Task: estimate the r²SCAN result for Ca2Pd3AuAl4 (P-4m2).
Answer: mean atomic volume 19 Å^3/atom